Calculated properties

- YSc₆GaN₈ [Pmm2]: HSE06 lattice constant a 4.526 angstrom, b 4.536 angstrom, unit cell dimension c 9.016 angstrom